Simulation summary

compound; symmetry; system; expt.; functional; result
Ti2B; R-3m; -; -; PBEsol; "crystallographic density D_x 4.266 g/cm³; mean NN distance 2.193 Å; a 3.175 Å; lattice parameter c 14.25 Å; mean bond length between the Ti site and its 3 nearest neighbours 2.193 Å"
Ti3S3Se2Te; Cm; -; -; r2SCAN+D3(BJ); "crystallographic density D_x 4.510 g/cm³; mean NN distance 2.460 Å; a 13.71 Å; cell parameter along the b axis 3.454 Å; lattice parameter c 8.602 Å; lattice angle β of the conventional cell 108.3 °"
CsRbNa2Cd2O4; Cm; -; -; r²SCAN; "crystallographic density D_x 4.836 g/cm³; mean NN distance 2.315 Å; a 12.18 Å; cell parameter along the b axis 3.897 Å; lattice parameter c 8.135 Å; lattice angle β of the conventional cell 100.3 °"
HfZrN2; R-3m; -; -; r²SCAN; "crystallographic density D_x 10.44 g/cm³; mean NN distance 2.262 Å; a 3.215 Å; lattice parameter c 15.87 Å; mean bond length between the Zr site and its 6 nearest neighbours 2.315 Å"
trigermanium tetranitride; I-43d; -; Ge3N4 (hexagonal): density 5.25 g/cm³ (powder, 298 K); r²SCAN; "crystallographic density D_x 5.755 g/cm³; mean NN distance 1.847 Å; a 6.812 Å; shortest interatomic distance involving Ge 1.847 Å"
TiTe2Se; P21/m; -; -; r2SCAN+D3(BJ); "crystallographic density D_x 6.443 g/cm³; mean NN distance 2.672 Å; a 5.560 Å; cell parameter along the b axis 3.659 Å; lattice parameter c 9.860 Å; lattice angle β of the conventional cell 101.0 °"
tribarium dinitride; R-3c; -; Ba3N2 (phase not stated): density 4.78 g/cm³ (298 K); r²SCAN; "crystallographic density D_x 5.518 g/cm³; mean NN distance 2.706 Å; a 7.047 Å; lattice parameter c 18.47 Å; mean bond length between the Ba site and its 4 nearest neighbours 2.804 Å"
ZrMo2N; Cmmm; -; -; r²SCAN; "crystallographic density D_x 8.377 g/cm³; mean NN distance 2.149 Å; a 4.547 Å; cell parameter along the b axis 8.315 Å; lattice parameter c 3.116 Å; mean bond length between the Mo site and its 2 nearest neighbours 2.108 Å"
Sc2O3; Pbcn; -; Sc2O3 (cubic, Ia-3): density 3.86 g/cm³ (293 K); r²SCAN; "crystallographic density D_x 4.055 g/cm³; mean NN distance 2.066 Å; a 7.739 Å; cell parameter along the b axis 5.329 Å; lattice parameter c 5.478 Å; mean bond length between the Sc site and its 6 nearest neighbours 2.133 Å"
Al2PtIr; Cmme; -; -; r²SCAN; "crystallographic density D_x 12.87 g/cm³; mean NN distance 2.572 Å; a 5.338 Å; cell parameter along the b axis 8.109 Å; lattice parameter c 5.260 Å; mean bond length between the Pt site and its 12 nearest neighbours 2.752 Å"
HfCdN2; R-3m; -; -; r²SCAN; "crystallographic density D_x 8.899 g/cm³; mean NN distance 2.076 Å; a 3.330 Å; lattice parameter c 18.59 Å; mean bond length between the Cd site and its 2 nearest neighbours 2.036 Å"
Ag2InAlO4; P-3m1; -; -; r²SCAN; "crystallographic density D_x 6.816 g/cm³; mean NN distance 2.057 Å; a 3.073 Å; lattice parameter c 12.56 Å; mean bond length between the Al site and its 6 nearest neighbours 1.991 Å"
Au6TaNbS8; P-4m2; -; -; r²SCAN; "crystallographic density D_x 6.830 g/cm³; mean NN distance 2.412 Å; a 8.381 Å; lattice parameter c 5.925 Å; avg. distance from Au to its 4 NNs 2.505 Å"
AlSnY2C; P4/mmm; -; -; r²SCAN; "crystallographic density D_x 5.487 g/cm³; mean NN distance 2.454 Å; a 5.017 Å; lattice parameter c 4.034 Å; mean bond length between the Sn site and its 22 nearest neighbours 3.666 Å"
LuScSe2; R-3m; -; -; PBEsol; "crystallographic density D_x 7.640 g/cm³; mean NN distance 2.724 Å; a 3.876 Å; lattice parameter c 18.94 Å; mean bond length between the Lu site and its 6 nearest neighbours 2.768 Å"
Pb2Sn2SSe2Te; Pmm2; -; -; r²SCAN; "crystallographic density D_x 6.718 g/cm³; mean NN distance 2.911 Å; a 4.284 Å; cell parameter along the b axis 6.177 Å; lattice parameter c 9.054 Å; avg. distance from Pb to its 6 NNs 3.112 Å"
HgCd3S4; P-43m; -; -; r²SCAN; "crystallographic density D_x 5.412 g/cm³; mean NN distance 2.548 Å; a 5.890 Å; mean bond length between the S site and its 4 nearest neighbours 2.551 Å"
B2AsP; P3m1; (1+1) SL; -; r²SCAN; "crystallographic density D_x 4.184 g/cm³; mean NN distance 1.992 Å; a 3.278 Å; lattice parameter c 5.438 Å; avg. distance from P to its 4 NNs 1.991 Å; avg. distance from As to its 4 NNs 2.046 Å"
InNaGeO4; I-4; -; -; PBEsol; "crystallographic density D_x 4.031 g/cm³; mean NN distance 1.886 Å; a 5.377 Å; lattice parameter c 7.820 Å; mean bond length between the Na site and its 4 nearest neighbours 2.331 Å"
Cd3Be2Se2Te3; R3m; -; -; r²SCAN; "crystallographic density D_x 5.380 g/cm³; mean NN distance 2.561 Å; a 4.239 Å; lattice parameter c 53.31 Å; mean bond length between the Be site and its 4 nearest neighbours 2.511 Å"
NiCu2SiO4; P2/m; -; -; r²SCAN; "crystallographic density D_x 5.778 g/cm³; mean NN distance 1.830 Å; a 5.088 Å; cell parameter along the b axis 2.800 Å; lattice parameter c 5.907 Å; lattice angle β of the conventional cell 108.4 °"
Al2CuRu; P63mc; -; -; r²SCAN; "crystallographic density D_x 6.331 g/cm³; mean NN distance 2.488 Å; a 4.149 Å; lattice parameter c 7.692 Å; mean bond length between the Ru site and its 11 nearest neighbours 2.614 Å"
CaC2N2Se2; C2/c; -; -; HSE06; "crystallographic density D_x 3.061 g/cm³; mean NN distance 1.542 Å; a 10.41 Å; cell parameter along the b axis 6.546 Å; lattice parameter c 7.962 Å; lattice angle β of the conventional cell 89.60 °"
BeInAlTe2Se2; C2; -; -; PBEsol; "crystallographic density D_x 4.998 g/cm³; mean NN distance 2.381 Å; a 8.037 Å; cell parameter along the b axis 11.04 Å; lattice parameter c 5.811 Å; lattice angle β of the conventional cell 133.4 °"